Calculated properties

NiFeGaO4 (Imma)
functional: r2SCAN+U
volume: 10.3 Å³ per atom